{"formula": "CoMnP₆", "sg": "#12", "case": "neutral interstitial phosphorus, 32-site supercell", "xc": "DFT (r2SCAN)", "max. displacement of host atoms [Å]": 0.621}
{"formula": "Ca2Cr3O8", "sg": "C2/m", "case": "neutral O vacancy (site 2 of 3), 26-atom cell", "xc": "DFT (r2SCAN)", "max. displacement of host atoms [Å]": 0.370}
{"formula": "Ba₃PoSe₂", "sg": "#164", "case": "neutral hydrogen at an interstitial site, 24-site supercell", "xc": "DFT (r2SCAN)", "max. displacement of host atoms [Å]": 0.083}
{"formula": "Co₆Ti₇", "sg": "#166", "case": "neutral oxygen at an interstitial site, 52-site supercell", "xc": "DFT (r2SCAN)", "max. displacement of host atoms [Å]": 0.351}
{"formula": "N₂Ti₄Zn", "sg": "#63", "case": "neutral oxygen at an interstitial site, 42-site supercell", "xc": "DFT (r2SCAN)", "max. displacement of host atoms [Å]": 0.142}
{"formula": "Ag₃NbSe₂Te₂", "sg": "#35", "case": "neutral interstitial niobium, 32-site supercell", "xc": "DFT (r2SCAN)", "max. displacement of host atoms [Å]": 2.897}
{"formula": "CoNa₄O₄", "sg": "#2", "case": "neutral oxygen vacancy (site 3 of 4), 36-site supercell", "xc": "DFT (r2SCAN)", "remark": "not the ground state", "max. displacement of host atoms [Å]": 0.519}
{"formula": "Ca₂MgNi₂", "sg": "#127", "case": "neutral nickel vacancy, 30-site supercell", "xc": "DFT (r2SCAN)", "max. displacement of host atoms [Å]": 0.160}
{"formula": "Pd₃Sb₂", "sg": "#72", "case": "neutral interstitial palladium, 30-site supercell", "xc": "DFT (r2SCAN)", "max. displacement of host atoms [Å]": 0.322}
{"formula": "C₃Ta₃W", "sg": "#160", "case": "neutral oxygen at an interstitial site, 28-site supercell", "xc": "DFT (r2SCAN)", "max. displacement of host atoms [Å]": 0.075}
{"formula": "Al₂C₄Ta₅W", "sg": "#164", "case": "neutral boron at an interstitial site, 48-site supercell", "xc": "DFT (r2SCAN)", "max. displacement of host atoms [Å]": 0.301}
{"formula": "LiRbTe", "sg": "#129", "case": "neutral hydrogen at an interstitial site, 48-site supercell", "xc": "hybrid DFT (HSE06)", "max. displacement of host atoms [Å]": 0.015}
{"formula": "CoMo₂Rh₅", "sg": "#38", "case": "neutral oxygen at an interstitial site, 32-site supercell", "xc": "DFT (r2SCAN)", "max. displacement of host atoms [Å]": 0.316}
{"formula": "sodium hexafluoroiridate(IV)", "sg": "#162", "case": "neutral fluorine vacancy, 27-site supercell", "xc": "DFT (r2SCAN)", "max. displacement of host atoms [Å]": 0.257}
{"formula": "Au₄CrPd₄", "sg": "#139", "case": "neutral boron at an interstitial site, 27-site supercell", "xc": "DFT-PBEsol", "remark": "not the ground state", "max. displacement of host atoms [Å]": 0.213}
{"formula": "Al₃Ni₂Ta", "sg": "#123", "case": "neutral interstitial aluminum, 24-site supercell", "xc": "DFT (r2SCAN)", "remark": "doubtful: a label or description may not fit the structure that was computed", "max. displacement of host atoms [Å]": 2.313}